monoclinic Y6C2N (space group C2/m, monoclinic) was studied in sX-LDA, where its N(E) within ~0.2 eV of EF equals 0.678 states/eV per atom.
Within GGA-PBEsol, a (001)-oriented film of MgZrSb (slab thickness of about 7 Å, indexed in the ordered cell, Mg atoms nearest the surface replaced with Lu) is found to have a N(E) within ~0.2 eV of EF of 0.980 states/eV per atom.
Within GAM, a (10-10)-oriented hexagonal LaNi2In surface (space group P63/mmc, hexagonal) (11.5 Å thin film) is found to have a N(E) within ~0.2 eV of EF of 0.867 states/eV per atom.
Within DFT-LDA, the (11-20) surface of AgAl7 (space group R-3m) (4.3 Å film) is found to have a N(E) within ~0.2 eV of EF of 0.418 states/eV per atom.
Within GGA-PBEsol, a (110)-oriented tetragonal CrNi5 surface (space group P4/mmm, tetragonal) (3.5 Å thin film) is found to have a N(E) within ~0.2 eV of EF of 1.672 states/eV per atom, a spin polarization ratio near the Fermi energy of -55.87 % and a largest atomic spin magnetic moment of 0.719 μ_B.
Within r²SCAN, a (100)-oriented orthorhombic UBN surface (space group Cmcm, orthorhombic) (5.3 Å thin film) is found to have a N(E) within ~0.2 eV of EF of 1.428 states/eV per atom.
The (110) surface of RuIr4 (space group I4/m) (12.8 Å film) was studied in GGA-PBEsol, where its N(E) within ~0.2 eV of EF equals 1.086 states/eV per atom.
a (010)-oriented monoclinic Au7Ag5 surface (space group C2/m, monoclinic) (13.0 Å thin film) was studied in DFT-LDA, where its N(E) within ~0.2 eV of EF equals 0.266 states/eV per atom.
tetragonal Mo3Cr (space group P4/mmm, tetragonal) was studied in GGA-PBEsol (remark: doubtful), where its N(E) within ~0.2 eV of EF equals 0.609 states/eV per atom.
monoclinic ZrTiMo2C4 (space group C2/m, monoclinic) was studied in DFT-LDA, where its N(E) within ~0.2 eV of EF equals 0.340 states/eV per atom.
a (100)-oriented monoclinic Rh3Sn4 surface (space group C2/m, monoclinic) (18.8 Å thin film) was studied in SCAN+rVV10, where its N(E) within ~0.2 eV of EF equals 0.446 states/eV per atom.
a (110)-oriented tetragonal Mg4Au3Ga surface (space group P4/mmm, tetragonal) (9.3 Å thin film) was studied in r²SCAN+SOC (remark: doubtful), where its N(E) within ~0.2 eV of EF equals 0.300 states/eV per atom.
Within HSE, the (001) surface of TiNb2Si6 (space group C222) (13.1 Å film) is found to have a N(E) within ~0.2 eV of EF of 0.466 states/eV per atom.
Within GGA-PBEsol, a (110)-oriented tetragonal MgSc2Fe surface (space group P4/mmm, tetragonal) (11.0 Å thin film) is found to have a N(E) within ~0.2 eV of EF of 1.079 states/eV per atom.
Within HSE, TaV2W3 (space group P4/mmm) is found to have a N(E) within ~0.2 eV of EF of 0.694 states/eV per atom.
a (010)-oriented orthorhombic LuPtAl surface (space group Pnma, orthorhombic) (8.7 Å thin film) was studied in HSEsol+SOC, where its N(E) within ~0.2 eV of EF equals 0.407 states/eV per atom.